Computed values

r2SCAN+U+rVV10 run on (NH4)2Be2NiF8·6H2O [P21/c] finished: average volume per atom = 8 A^3/atom
r²SCAN run on PuMoB₄ [Pbam] finished: total magnetic moment per atom = 0.0 μB/atom
r²SCAN run on lanthanum dialuminide [P6₃/mmc] finished: average volume per atom = 23 A^3/atom
r²SCAN run on YMgPt₄ [F-43m] finished: intensity reflection coefficient at 450 nm = 57 %, intensity reflection coefficient at 550 nm = 57 %, intensity reflection coefficient at 633 nm = 53 %, intensity reflection coefficient at 650 nm = 53 %
r²SCAN run on TaFeNiIr [Pmmm] finished: K0 = 248 GPa
r²SCAN run on CaCr₂Al₂₀ [Fd-3m] finished: K0 = 88 GPa
r2SCAN+rVV10 run on C12H11ClO [Cc] finished: ⟨V_Bader⟩(C) = 9.4 Å3, ⟨V_Bader⟩(H) = 6.3 Å3, ⟨V_Bader⟩(O) = 18.1 Å3, ⟨V_Bader⟩(Cl) = 29.3 Å3
r²SCAN run on Sn₂GeF₆ [P-1] finished: elastic constant C24 = 5.0 GPa, elastic constant C25 = -2.4 GPa, elastic constant C26 = 4.5 GPa, elastic constant C34 = -4.6 GPa, elastic constant C35 = 0.3 GPa, elastic constant C36 = 5.2 GPa
r²SCAN run on CaLaIr [Pnma] finished: shortest La–Ir bond length = 2.80 Å, shortest Ca–Ir bond length = 3.18 Å
r²SCAN run on CaPt2Al [Pmmn] finished: L* = 80, CIELAB a* = 2, CIELAB b* = 7, C* (CIELAB color) = 7
r²SCAN run on VMn₃Ni₁₂ [P4/mmm] finished: ΔEf = -0.2 eV/atom
HSE run on BiMg2FeO6 [R3] finished: calculated direct band gap = 2.60 eV, calculated energy gap including spin-orbit interaction = 2.62 eV
r²SCAN run on MgAu₂Bi [P4/mmm] finished: K0 = 84 GPa
r2SCAN+rVV10 run on K₃Ac₃ZrS₈ [R-3m] finished: sulfur 3p occupation number per atom = 4.8, occupied S 3p band centre relative to the VBM = -1.13 eV
r2SCAN+rVV10 run on SnH₆C₂OSF₂ [P-1] finished: ΔEf = -0.8 eV/atom
r2SCAN+U run on Sr₃NbV₂O₉ [P2] finished: electron effective mass = 12.00 m0
r²SCAN run on TiNb5 [C2/m] finished: product of resistivity and electron mean free path along the least favourable axis = 7.66 ×10⁻¹⁶ Ω m²
r2SCAN+rVV10 shifted to the HSE06 gap run on C₃H₁₀Br₃NSn [P2₁] finished: direct absorption edge (α = 1 μm⁻¹) = 3.24 eV, calculated absorption onset energy minus bandgap = 0.02 eV, direct absorption edge (α = 10 μm⁻¹) = 3.54 eV, coefficient of direct absorption for 589 nm light = 0.00 per μm, ideal PCE at 0.5 μm absorber thickness (direct transitions only) = 2.6 %
r²SCAN run on TmNiAl2 [Cmcm] (remark: metallic, and in good metals electrons carry most of the heat) finished: Pugh ratio (K/G) = 1.55, longitudinal sound velocity = 5.31 km/s, speed of sound (transverse waves) = 3.13 km/s, mean sound velocity vm = 3.47 km/s, Debye temperature TD = 401 K, κ_min = 0.97 W m⁻¹ K⁻¹
r²SCAN run on MoRhPdPt [P4mm] finished: optical dielectric constant (real part, 633 nm) = -13, ε2 at 633 nm = 37
r2SCAN+rVV10 run on LaSn2Se4 [Cmcm], 119Sn Mössbauer spectrum finished: Sn isomer shift δ (vs. CaSnO₃ or SnO₂) = 3.26 mm/s, ΔEQ(Sn) = 0.51 mm/s, main component Vzz of the EFG tensor at Sn = -6.04 ×10²¹ V/m², asymmetry parameter of the electric field gradient at Sn = 0.24
HSE run on Co₅PdSe₈ [F-43m] finished: calculated single-spin-channel band gap = 1.13 eV
r²SCAN run on LiAg₂Cl₄ [Imma] finished: convex hull distance ΔE_hull = 31 meV/atom, atomisation energy per atom = 2.78 eV/atom, D_calc = 3.85 g/cm³
r2SCAN + spin-orbit coupling run on CsNa₂Sb [Pmmn] finished: valence-band spin splitting Δv = 0.00 meV, spin-splitting parameter α of the valence band = 0.00 eV Å, conduction-band spin splitting Δc = 0.00 meV, spin-splitting strength α in the conduction band = 0.00 eV Å
r²SCAN run on K2Cu4Sc4S9 [C2/m] finished: energy offset between the first and second valence bands = 0.08 eV
r²SCAN run on La11Pt4Ga9 [Cmmm] finished: lanthanum 5d occupation number per atom = 2.2, lanthanum 5d band centre (filled states only, Fermi level at zero) = -2.29 eV, lanthanum 4f occupation number per atom = 0.2, lanthanum 4f band centre (filled states only, Fermi level at zero) = -1.63 eV, platinum 5d occupation number per atom = 8.8, platinum 5d band centre (filled states only, Fermi level at zero) = -3.62 eV
r2SCAN+rVV10 run on Rb2MoO2S2 [C2/c] finished: main component Vzz of the EFG tensor at Rb = 2.74 ×10²¹ V/m², asymmetry parameter of the electric field gradient at Rb = 0.72, magnitude of the Rb quadrupole coupling constant = 8.86 MHz, highest pure quadrupole resonance frequency of rubidium = 4.79 MHz, main component Vzz of the EFG tensor at Mo = -3.70 ×10²¹ V/m², asymmetry parameter of the electric field gradient at Mo = 0.99
r²SCAN run on Na₂Mg(SeO₄)₂·2H₂O [P-1] finished: electron effective mass at 14° from [1−1−1] = 0.54 m0, electron effective mass at 10° from [01−1] = 0.56 m0, electron effective mass at 15° from [111] = 0.58 m0
r²SCAN run on Pt₃In₂Sb [Cmcm] finished: ⟨V_Bader⟩(Pt) = 22.4 Å3, ⟨V_Bader⟩(In) = 17.6 Å3, ⟨V_Bader⟩(Sb) = 19.8 Å3
r²SCAN run on LaCoRhGe2 [I-4m2] finished: lanthanum 5d occupation number per atom = 2.1, lanthanum 5d band centre (filled states only, Fermi level at zero) = -2.67 eV, lanthanum 4f occupation number per atom = 0.2, lanthanum 4f band centre (filled states only, Fermi level at zero) = -1.92 eV, cobalt 3d occupation number per atom = 7.8, cobalt 3d band centre (filled states only, Fermi level at zero) = -1.96 eV
r²SCAN run on V₄Mn₃Ir [Pmmm] finished: shear modulus = 86.7 GPa, Young's modulus (Y) = 212 GPa, Poisson's ratio ν = 0.22, D_calc = 8.51 g/cm³, B = 126 GPa, universal anisotropic index = 0.20
r²SCAN run on Gd3Pt5 [P-62m] finished: ΔEf = -1.2 eV/atom